Calculated properties

crystal; space group; system; functional; remark; E_form [eV]
PtCoO2 delafossite; -; neutral Pt-on-Co antisite defect, pure-element reservoirs, 28-atom supercell; GGA-PBEsol; -; 3.67
RuCuAl; Fmmm; neutral Ru-on-Cu antisite, 24-atom cell, from the pure elements; GGA-PBEsol; -; 0.56
YSc2In2N5; #160; neutral missing N atom (next to 3 In and 3 Sc), pure-element reservoirs, 30-atom supercell; GGA-PBE; -; 1.84
ZrTiSi4; P2/c; neutral Zr-on-Ti antisite, 36-atom cell, from the pure elements; SevenNet-l3i5 (machine-learned potential); -; 0.16
ScGaAl2O6; Cm; neutral Al vacancy (site 2 of 2), 30-atom cell, from the pure elements; MACE-MPA-0+D3(BJ) (machine-learned potential); -; 12.60
Cu3TeS3Cl; #160; neutral missing Te atom, pure-element reservoirs, 32-atom supercell; PET-OMat-S+D3(BJ) (machine-learned potential); -; 1.87
ZnSiH6; #74; neutral missing Si atom, pure-element reservoirs, 32-atom supercell; GGA-PBE; -; -0.20
Mo4SSe3Te4; #6; neutral missing Se atom (site 1 of 3), pure-element reservoirs, 24-atom supercell; MACE-MPA-0 (machine-learned potential); doubtful: it includes the strain energy of another functional's geometry; 2.71